Simulation summary

When ErPS4 (I41/amd) is calculated with PBEsol, the lattice parameter a is 8.739 angstrom, the c is 7.109 angstrom, the crystallographic density Dx is 3.994 g cm⁻³, the ⟨dNN⟩ is 2.162 angstrom and the average distance between P and its 4 nearest neighbours is 2.050 angstrom.